Computed values

Mn2FeCo (space group Imm2) by DFT-PBEsol -> average volume per atom 10.7 Å^3/atom
U4Te3O4 (space group I4/mmm, #139) by DFT-HSE06 -> maximum spin magnetic moment on a single atom 1.934 Bohr magnetons
MgZn3Po4 (space group P-43m, #215) by r²SCAN+SOC -> average volume per atom 33.4 Å^3/atom
InGeTe3 (space group P21/m) by DFT-PBEsol -> average volume per atom 29.9 Å^3/atom
ZnHg4Se2Te3 (space group I-4m2, #119), (001) in-plane biaxial strain of -1% by Stillinger-Weber (force field) -> strain-induced change in total energy 1.085 meV atom⁻¹, mean in-plane stress σ_∥ (positive = tensile) -0.568 GPa
MnRh3Al2 (space group P4/mmm, #123) by DFT-PBEsol (remark: not the ground state) -> computed E_g 0.00 eV
SnSb3 (space group R-3m) by SevenNet-0 (machine-learned potential) -> Hill-averaged shear modulus G_H 17.87 GPa, VRH Young's modulus 45.14 GPa, C11 61.10 GPa, C12 19.04 GPa, C13 21.39 GPa, C33 42.74 GPa
Ba2GaSnP (space group P21/m, #11) by DFT-HSE06 -> computed E_g 0.30 eV